Calculated properties

1. 4H-SiC (P63mc), N on C's site next to interstitial N, on the quasi-cubic site of C, net spin 1 μB at charge +1 and 0 μB at charge 0, in a metastable form at charge 0: DFT (r2SCAN) (remark: it has rearranged away from the named sites; the carrier changes its orbital on the way; from an extrapolated curve; such barriers missed their lab check, and real ones can be far lower) classical capture barrier from the configuration-coordinate curves (hole capture at charge 0) 0.00 eV